[r2SCAN+rVV10] C9H6Br3F6N3O4S2 (space group P-1): E_above_hull = 360 meV per atom, cohesive energy of the solid = 4.32 eV atom⁻¹, ρ_calc = 2.41 g/cc
[HSE06 hybrid DFT] Na2MgSiO4 (space group Pna21): calculated smallest valence-to-conduction band separation at the same k-point = 5.67 eV, calculated E_gap with SO coupling = 5.65 eV
[r2SCAN meta-GGA] Nb4MoSb4 (space group I4/m): C16 = 12.0 GPa
[r2SCAN+U] Mn2Am3Sb3O14 (space group R-3m): spontaneous magnetization = 0.74 T
[r2SCAN meta-GGA] AgIn2 (space group I41/amd): CIE L* = 93, CIELAB a* = 0.00, color parameter b* = 2, C* (CIELAB color) = 2
[r2SCAN meta-GGA] Y5Pd2As (space group I4/mcm): reflection dip wavelength λ_dip = 450 nm, dip reflectance = 28 %
[r2SCAN meta-GGA] Mg2Rh12P7 (space group P-6): imaginary dielectric function ε2 (interband only) at 3 eV = 16, imaginary dielectric function ε2 (interband only) at 5 eV = 8.4
[r2SCAN+rVV10] FeSe2F2 (space group Cmmm): E_f = -1.22 eV atom⁻¹
[r2SCAN+rVV10] NpB2O6 (space group C2): rigidity modulus = 32.7 GPa, E-modulus = 81.8 GPa, ν = 0.25, ρ_calc = 5.26 g/cc, bulk modulus (K) = 31.4 GPa, elastic anisotropy index Aᵁ = 16
[r2SCAN meta-GGA] Zr3Mn (space group P4/mmm): volume-specific absorption cross-section σ_abs/V of a small sphere in H₂O (400–700 nm) = 16 μm²/μm³, volume-specific absorption cross-section σ_abs/V of a small sphere in H₂O (700–1350 nm) = 4.0 μm²/μm³
[r2SCAN+rVV10 shifted to the HSE06 gap] C9H10NO12Pr (space group P-1): refractive index n (λ → ∞) = 1.73, optical dielectric constant = 2.99, RI at 589 nm = 1.76, Δn(λ → ∞) = 0.212, Δn at 589 nm = 0.239, Abbe number = 29
[r2SCAN meta-GGA] MgIn6Bi (space group C2/m): calculated E_gap with SO coupling = 0.00 eV